crystal; symmetry; system; functional; result
Ti5Pt3Ni2Ge5; C2, No. 5; -; r2SCAN; "lattice constant a 13.00 Å; b-axis lattice constant 5.825 Å; c-axis length 9.183 Å"
Hf3Ti2In3; P63/mcm, No. 193; neutral Ne interstitial defect (Ne(i)), 32-atom supercell, referenced to the pure elements; MACE-MPA-0 (machine-learned potential); ΔE_f 0.33 eV